According to DFT (r2SCAN), the (111) surface of TaWFeCoGeSi [P1] (no spin) (remark: may be polar) has a surface formation energy of 2.70 J/m2. At the r2SCAN+rVV10 level, the AcTe$_{2}$ (100) surface [P2$_{1}$/c] shows a surface formation energy of 0.53 J/m2. According to DFT (r2SCAN), the AlCo$_{8}$Fe$_{7}$ (210) surface [Pm$\bar{3}$m] has a surface formation energy of 2.88 J/m2. At the DFT (r2SCAN) level, the G-phase Pd$_{16}$Zr$_{6}$Si$_{7}$ (111) surface shows a surface formation energy of 1.75 J/m2. According to DFT (r2SCAN), the CrSi$_{11}$O$_{25}$ (100) surface [P1] (without spin polarization) (remark: may be polar) has a surface formation energy of 1.28 J/m2. According to r2SCAN+rVV10, the Sn$_{2}$PtO$_{6}$ (110) surface [P4$_{2}$/mnm] has a surface formation energy of 1.67 J/m2. According to DFT (r2SCAN), the Ir$_{3}$Ni$_{2}$La (113) surface [Amm2] (without spin polarization) has a surface formation energy of 1.96 J/m2. According to r2SCAN+U, the VHfO$_{3}$ (01$\bar{1}$5) surface [R$\bar{3}$] has a surface formation energy of 1.47 J/m2. According to r2SCAN+U, the monoclinic WO$_{2}$ (10$\bar{1}$) surface has a surface formation energy of 1.93 J/m2. According to DFT (r2SCAN), the (113) surface of VW2CoB3 [Cmcm] (no spin) has a surface formation energy of 3.49 J/m2. At the r2SCAN+rVV10 level, the Al$_{3}$InTe$_{6}$ (01$\bar{1}$3) surface [P3$_{2}$] (remark: perhaps lowered by a distortion) shows a surface formation energy of 0.57 J/m2. At the DFT (r2SCAN) level, the Os$_{5}$Nd$_{4}$BaSi$_{15}$ (001) surface [I4] shows a surface formation energy of 1.41 J/m2. At the DFT (r2SCAN) level, the CuNiSb$_{2}$ (012) surface [Pmma] (without spin polarization) shows a surface formation energy of 0.67 J/m2. At the r2SCAN+rVV10 level, the (100) surface of Ag2Pd7F18 [P21/c] shows a surface formation energy of 0.99 J/m2. At the DFT (r2SCAN) level, the SnCu$_{3}$ (001) surface [Cmcm] shows a surface formation energy of 1.01 J/m2. At the r2SCAN+rVV10 level, the Cs$_{2}$Hg$_{2}$I$_{4}$Br$_{2}$·H$_{2}$O (021) surface [Pc] shows a surface formation energy of 0.22 J/m2. According to DFT (r2SCAN), the TiCrNaO$_{4}$ (010) surface [P2$_{1}$/c] has a surface formation energy of 1.02 J/m2. According to DFT (r2SCAN), the half-Heusler FeTiSb (111) surface has a surface formation energy of 1.65 J/m2. At the DFT (r2SCAN) level, the Ti$_{3}$Te$_{2}$O$_{12}$ (01$\bar{1}$5) surface [R$\bar{3}$] shows a surface formation energy of 0.92 J/m2. At the r2SCAN+rVV10 level, the Cd$_{3}$TeI$_{4}$ (116) surface [I$\bar{4}$m2] shows a surface formation energy of 0.32 J/m2. At the DFT (r2SCAN) level, the defect pyrochlore TaCsTeO$_{6}$ (001) surface [Imma] (remark: may be polar) shows a surface formation energy of 1.26 J/m2. At the DFT (r2SCAN) level, the CuSe (0001) surface [P6$_{3}$mc] shows a surface formation energy of 0.34 J/m2. According to DFT (r2SCAN), the Zr$_{19}$Te$_{20}$ (100) surface [Pm] has a surface formation energy of 1.07 J/m2. At the r2SCAN+rVV10 level, the PdMg$_{2}$O$_{4}$ (110) surface [P4$_{1}$22] (different surface termination) (remark: may be polar) shows a surface formation energy of 2.01 J/m2.